Within r2SCAN+rVV10, glassy Hf–Ga–Zr–O (23.4 at.% Hf, 9.4 at.% Ga, 2.1 at.% Zr and 65.1 at.% O) (remark: a learned potential made the glass) is found to have a harmonic vibrational heat capacity per unit mass at 100 K of 0.130 J g⁻¹ K⁻¹, a harmonic vibrational heat capacity per unit mass at 150 K of 0.194 J g⁻¹ K⁻¹, a harmonic vibrational heat capacity per unit mass at 200 K of 0.245 J g⁻¹ K⁻¹, a harmonic vibrational heat capacity per unit mass at 250 K of 0.283 J g⁻¹ K⁻¹, a harmonic vibrational heat capacity per unit mass at 300 K of 0.310 J g⁻¹ K⁻¹ and a harmonic vibrational heat capacity per unit mass at 400 K of 0.346 J g⁻¹ K⁻¹.
glassy GeSbTe (atomic ratio Ge:Sb:Te = 34:34:32) was studied in r2SCAN+rVV10 (remark: a learned potential made the glass; this method failed its lab check; its conductivities tend to be low), where its κAF at 300 K equals 0.162 W/mK and its Dth at 300 K equals 0.124 mm²/s.
Within HSE06, Ga_Al in glassy Al₃NO₃ (mean over sites) (remark: this method missed its lab check in oxides; a learned potential made the glass; only 3 of 6 sites gave a value; often inside a band) is found to have an ε_vert(-1→-2) − E_VBM of 4.85 eV and a vertical trap depth below the conduction band edge for q = -1 → -2 of -0.36 eV.
amorphous Pb10Te90 oxide was studied in r2SCAN+rVV10 (remark: a learned potential made the glass), where its site-averaged O Born charge equals -2.23 e, its site-averaged Pb Born charge equals 3.25 e and its site-averaged Te Born charge equals 4.32 e.
Within r2SCAN+rVV10, glassy Al–Ba–Hf–O (19.2 at.% Al, 15.9 at.% Ba, 6.7 at.% Hf and 58.2 at.% O) (remark: a learned potential made the glass) is found to have a site-averaged Al Born charge of 2.58 e, a site-averaged Ba Born charge of 2.66 e, a site-averaged Hf Born charge of 4.22 e and a site-averaged O Born charge of -2.07 e.
Within r2SCAN, melt-quenched amorphous TiTaNi (atomic ratio Ti:Ta:Ni = 59:33:8) (remark: a learned potential made the glass; some cells are partly ordered) is found to have a harmonic vibrational heat capacity per unit mass at 100 K of 0.173 J g⁻¹ K⁻¹, a harmonic vibrational heat capacity per unit mass at 150 K of 0.216 J g⁻¹ K⁻¹, a harmonic vibrational heat capacity per unit mass at 200 K of 0.237 J g⁻¹ K⁻¹, a harmonic vibrational heat capacity per unit mass at 250 K of 0.248 J g⁻¹ K⁻¹, a harmonic vibrational heat capacity per unit mass at 300 K of 0.254 J g⁻¹ K⁻¹ and a harmonic vibrational heat capacity per unit mass at 400 K of 0.260 J g⁻¹ K⁻¹.
Within r2SCAN+rVV10, glassy Hf₁₆.₇Zr₁₀.₃Si₆.₃O₆₆.₇ (remark: a learned potential made the glass; this method failed its lab check; its conductivities tend to be low) is found to have a κAF at 300 K of 0.804 W/mK and a Dth at 300 K of 0.331 mm²/s.
Within r2SCAN+rVV10, glassy SiN₁.₂₂₂ (mass density 2.714 g cm⁻³) (remark: a learned potential made the glass) is found to have a site-averaged N Born charge of -2.51 e and a site-averaged Si Born charge of 3.08 e.